Within PET-MAD-S 1.6 (machine-learned potential), SrHfBi2Sb2 (Aem2, No. 39) ((100) in-plane biaxial strain of +3%, no out-of-plane cell relaxation) is found to have a strain energy of 20.39 meV per atom and an average in-plane stress (σ_xx + σ_yy)/2 (tensile > 0) of 3.353 GPa.
Within PW91, InGaO3 (R3c, No. 161) ((11-20)-plane biaxial strain: +1.5%) is found to have a strain energy of 3.788 meV per atom and an average in-plane stress (σ_xx + σ_yy)/2 (tensile > 0) of 3.374 GPa.
Within r²SCAN, YSc2InN4 (I4/mmm, No. 139) (shear strain of +6.75% between the [110] and [001] directions) is found to have a strain energy of 24.39 meV per atom and a shear stress τ of 9.129 GPa.
TiSiC2 (P3m1, No. 156) (-1% uniaxial deformation along [0001]) was studied in PBE, where its strain energy equals 0.529 meV per atom and its σ (uniaxial, tension positive) equals -1.454 GPa.
Within AM05, a sheet of InS (+1.2% uniaxial strain along a shortest lattice vector) is found to have a strain energy of 0.195 meV per atom and a uniaxial membrane stress (negative in compression) of 0.652 N/m.
Within r²SCAN, SrCa3Si8 (C222, No. 21) (-2.4% uniaxial deformation along [010]) (remark: doubtful) is found to have a strain energy of 5.421 meV per atom.
Within PBE, GeSiN2O (P21, No. 4) ((100)-plane biaxial strain: +0.75%) is found to have a strain energy of 0.829 meV per atom and an average in-plane stress (σ_xx + σ_yy)/2 (tensile > 0) of 1.604 GPa.
phi-AgIn2 ((001)-plane biaxial strain: +1.6%) was studied in PET-OMAD-S (machine-learned potential), where its strain energy equals 2.689 meV per atom and its average in-plane stress (σ_xx + σ_yy)/2 (tensile > 0) equals 1.232 GPa.
Within PET-OMat-S (machine-learned potential), a 2D form of GaTe (gallium telluride) (strained -0.5% along both in-plane axes) is found to have a strain energy of 0.329 meV per atom and an average in-plane stress σ_2D (+ tensile, − compressive) of -0.255 N/m.
LaCu2InO4 (C2/m) (+2% biaxial strain in the (001) plane) was studied in r²SCAN, where its strain energy equals 6.072 meV per atom and its average in-plane stress (σ_xx + σ_yy)/2 (tensile > 0) equals 3.085 GPa.
Pt2SnSi (Pmn21, No. 31) ((001)-plane biaxial strain: +2%) was studied in r²SCAN (remark: doubtful), where its strain energy equals 9.082 meV per atom.
Within PBE+D3(BJ), HfSnS4 (C2/m) (-1.2% uniaxial strain along [001]) is found to have a strain energy of 1.007 meV per atom and a σ (uniaxial, tension positive) of -1.226 GPa.
Bi2Te3 (bismuth telluride) (R-3m, No. 166) ((0001) in-plane biaxial strain of +2%, no out-of-plane cell relaxation) was studied in GFN1-xTB (tight binding), where its strain energy equals 8.903 meV per atom and its average in-plane stress (σ_xx + σ_yy)/2 (tensile > 0) equals 2.177 GPa.
Within PET-OMat-S (machine-learned potential), Co3NiB2 (Fmm2, No. 42) (+0.75% uniaxial deformation along [010]) is found to have a strain energy of 0.466 meV per atom and a σ (uniaxial, tension positive) of 2.379 GPa.
Within PET-MAD-S 1.6 (machine-learned potential), CSi3 (P-4m2, No. 115) (shear strain of +4.5% between the [100] and [001] directions) is found to have a strain energy of 10.55 meV per atom and a shear stress τ of 5.131 GPa.
InAl5 (C2/m, No. 12) (+4.5% uniaxial deformation along [001], cell otherwise fixed) was studied in SevenNet-l3i5 (machine-learned potential), where its strain energy equals 9.917 meV per atom and its σ (uniaxial, tension positive) equals 3.472 GPa.
MgHgZnTe3 (P3m1, No. 156) ((0001)-plane biaxial strain: -3%) was studied in MACE-MPA-0 (machine-learned potential), where its strain energy equals 15.14 meV per atom and its average in-plane stress (σ_xx + σ_yy)/2 (tensile > 0) equals -2.491 GPa.
Within PBE, ZrSb2 (zirconium diantimonide) (Fddd, No. 70) ((100) in-plane biaxial strain of -2.25%, no out-of-plane cell relaxation) (remark: doubtful) is found to have a strain energy of 16.67 meV per atom.
WMoGeSi3 (P4mm, No. 99) ((001)-plane biaxial strain: +2.4%) was studied in PET-MAD-S 1.6 (machine-learned potential), where its strain energy equals 20.85 meV per atom and its average in-plane stress (σ_xx + σ_yy)/2 (tensile > 0) equals 9.841 GPa.
Sr2ZnTeO6 (C2/m, No. 12) ((001)-plane biaxial strain: -0.75%) was studied in PBEsol, where its strain energy equals 1.235 meV per atom and its average in-plane stress (σ_xx + σ_yy)/2 (tensile > 0) equals -1.889 GPa.
CaCeZr2O7 (Imma, No. 74) ((100)-plane biaxial strain: +3%) was studied in PBE, where its strain energy equals 20.00 meV per atom and its average in-plane stress (σ_xx + σ_yy)/2 (tensile > 0) equals 7.765 GPa.
γ-TaNO (+2.25% uniaxial deformation along [010], cell otherwise fixed) was studied in PBEsol, where its strain energy equals 8.178 meV per atom and its σ (uniaxial, tension positive) equals 8.873 GPa.
BaPtP (P213, No. 198) (+1.5% uniaxial deformation along [111]) was studied in PET-OMAD-S (machine-learned potential), where its strain energy equals 1.578 meV per atom and its σ (uniaxial, tension positive) equals 1.474 GPa.
Within LDA, ferroelectric orthorhombic zirconium dioxide ((001)-plane biaxial strain: -1.5%) is found to have a strain energy of 7.664 meV per atom and an average in-plane stress (σ_xx + σ_yy)/2 (tensile > 0) of -7.562 GPa.